- orthorhombic ordered Ba0.5Sr0.5Sn (Cmcm): DFT-r2SCAN average volume per atom 37.0 Å3/atom
- orthorhombic Sn2CeLi (Cmcm): DFT-r2SCAN mean Li Bader volume 3.3 Å³, mean Ce Bader volume 25.0 Å³, mean Sn Bader volume 35.4 Å³
- orthorhombic Co2TlLiF8 (Cmmm): DFT-HSE06 computed minimum direct band gap 2.41 eV, computed electronic band gap E_g with SOC included 2.37 eV
- tetragonal RhCoLa2N (P4/mmm): DFT-r2SCAN La 5d orbital occupancy per atom 2.0, occupied La 5d band center relative to the Fermi level -2.30 eV, La 4f orbital occupancy per atom 0.2, occupied La 4f band center relative to the Fermi level -1.88 eV, Co 3d orbital occupancy per atom 7.5, occupied Co 3d band center relative to the Fermi level -2.34 eV
- tetragonal BiIn2Zn (P4/mmm): r2SCAN+rVV10 V_zz(Zn) -0.53 ×10²¹ V/m², EFG asymmetry parameter η at the Zn site 0.00, magnitude of C_Q(Zn) 1.56 MHz, frequency of the uppermost Zn NQR line 0.467 MHz, V_zz(Bi) -21.6 ×10²¹ V/m², EFG asymmetry parameter η at the Bi site 0.00
- triclinic C24H38Br2NiO2P2 (P-1): r2SCAN+rVV10 magnitude of C_Q(Br) 301 MHz, frequency of the uppermost Br NQR line 152 MHz
- Ba2MgZn4Si3 (P-4m2): DFT-r2SCAN V_zz(Ba) 6.05 ×10²¹ V/m², EFG asymmetry parameter η at the Ba site 0.90, magnitude of C_Q(Ba) 34.5 MHz, frequency of the uppermost Ba NQR line 19.5 MHz, V_zz(Mg) -1.63 ×10²¹ V/m², EFG asymmetry parameter η at the Mg site 0.00
- rhombohedral Ga2Mg3S6 (R3): DFT-r2SCAN ∂E_g/∂p 67.3 meV/GPa, computed hydrostatic deformation potential of the gap (dE_g/dlnV) -2.83 eV, computed logarithmic volume derivative of the minimum direct bandgap -2.85 eV, K 42.1 GPa
- PSeS3 (P21/c): r2SCAN+rVV10 shifted to the HSE06 gap computed absorption onset energy minus bandgap 0.21 eV, absorption threshold for vertical transitions at α = 10 μm⁻¹ 3.18 eV, direct contribution to the absorption coefficient at 589 nm 0.00 per μm, ideal solar cell efficiency for a 0.5 μm thick absorber with direct absorption only 7.8 %
- tetragonal Sc4La2Ge3O2 (I4/mmm): DFT-r2SCAN ρλ product along the least favorable axis 83.5 ×10⁻¹⁶ Ω m², transport spin polarization P_t 41 %
- tetragonal ZnPt6Rh (P4/mmm): DFT-r2SCAN enthalpy of formation -0.19 eV per atom
- orthorhombic Sc2Cu3RbS5 (Cmcm): DFT-HSE06 computed minimum direct band gap 2.11 eV, computed electronic band gap E_g with SOC included 2.11 eV
- hexagonal BaAl2O4 (P63): DFT-r2SCAN electron effective mass for density of states calculations 0.46 m₀, CB effective density of states at room temperature 7.9e+18 cm⁻³, energy separation to the next conduction band 1.11 eV, effective mass (holes) 6.7 m₀, hole density-of-states effective mass 7.8 m₀, effective density of states in the valence band at room temperature 5.5e+20 cm⁻³
- orthorhombic Ga2PdSrGe (Imm2): DFT-r2SCAN V_zz(Sr) 0.66 ×10²¹ V/m², EFG asymmetry parameter η at the Sr site 0.11, magnitude of C_Q(Sr) 4.90 MHz, frequency of the uppermost Sr NQR line 0.816 MHz, V_zz(Pd) 3.37 ×10²¹ V/m², EFG asymmetry parameter η at the Pd site 0.05
- orthorhombic Bi3Pb3Ce2 (Pmmm): r2SCAN+rVV10 plasma frequency 4.16 eV, Fermi-surface rms average of v_F 5.23 ×10⁵ m/s, product of electrical resistivity ρ and carrier mean free path λ 17.0 ×10⁻¹⁶ Ω m², ħω_p,min 3.77 eV, maximum plasma frequency 4.40 eV, ρλ product along the best axis 15.7 ×10⁻¹⁶ Ω m²
- monoclinic PrCe2Na3S6 (C2/m): DFT-r2SCAN effective electron mass along c* 1.1 m₀, conduction-band effective mass along a 1.5 m₀, electron m* (∥ b) 1.5 m₀
- triclinic Mn2(CO3)3 (manganese(III) carbonate) (P-1): r2SCAN+U spacing between the uppermost valence band and the next one of like spin 0.04 eV
- monoclinic Cu2As2O7 (copper pyroarsenate) (C2/c): DFT-r2SCAN shear modulus 37.6 GPa, Young's modulus (Y) 97.1 GPa, Poisson's ratio ν 0.29, crystal density 4.67 g/cm3, K 60.4 GPa, universal anisotropy factor A_U 2.8 [experimental value: Cu2As2O7 (monoclinic): density 4.67 g/cm³]
- tetragonal Pt2FeMo (I4/mmm): DFT-r2SCAN imaginary part of the dielectric constant due to interband transitions at 3 eV 26, imaginary part of the dielectric constant due to interband transitions at 5 eV 8.2
- tetragonal Ca4Sb2S (I-42d): r2SCAN+rVV10 effective mass of electrons 0.97 m₀
- monoclinic Zn5Pt2Sr5 (C2/m): DFT-r2SCAN average Sr Bader charge 1.31 e, average Pt Bader charge -1.59 e, average Zn Bader charge -0.68 e
- trigonal Al2CuAc3O9 (P-3m1): DFT-r2SCAN magnitude of m_s(Cu) with SOC 1.01 Bohr magnetons
- orthorhombic GaFeCsF6 (Imma): r2SCAN+U average volume per atom 15.6 Å3/atom
- SrPtZn (P63/mmc): DFT-r2SCAN bulk elastic modulus 65 GPa